| Crystal | Space group | Case | Method | Remark | Result |
|---|---|---|---|---|---|
| *CHC(CF₃)O → *CC(CF₃)O + *H over Rh(111) | - | - | harmonic transition-state theory on RPBE//rev-vdW-DF2 | - | lg(k_fwd/s⁻¹) at 200 °C 8.1; lg(k_fwd/s⁻¹) at 300 °C 9.0; lg(k_fwd/s⁻¹) at 400 °C 9.6; log10 of the backward rate constant in site⁻¹ s⁻¹ at 300 °C and unit coverages 8.1 |
| carbon (C) | Fd3̄m | substitutional Mg, charge -1, spin 1/2, about C3v symmetry, nucleus: C with 4 C at 1.52 to 1.54 Å, 3.68 Å from the atom with the most spin, mean of 3 alike | HSE06 hybrid DFT | - | A_iso(¹³C) 7.39 MHz; b(¹³C) (where A∥ = a + 2b) 1.57 MHz; atomic spin population (Voronoi partitioning) 0.010 electrons; spin-up minus spin-down s occupation in the atom's PAW sphere 0.001 electrons; p contribution to the site's PAW-sphere spin magnetisation 0.006 electrons |
| the gas-phase reaction Ru(C4H6)(CO)3 → Ru(CO)3 + butadiene | - | C4H6: butadiene | PBE0-D3(BJ) | - | minimum Ru-C distance to the leaving ligand in the reactant 2.184 angstrom; maximum Ru–C bond distance to the dissociating ligand in the undissociated reactant 2.201 angstrom; sum of Wiberg-Mayer bond orders to the leaving ligand 1.51; q_Bader(leaving ligand) in the reactant -0.30 e; electronic bond dissociation energy without fragment relaxation 527 kJ/mol |
| gaseous Fe(CO)4(OH2) | - | name: aquatetracarbonyliron | ωB97M-V//ωB97X-D3(BJ) | not checked against measurements | anion VDE (anion is a weakly bound complex of fragments) 2.96 eV |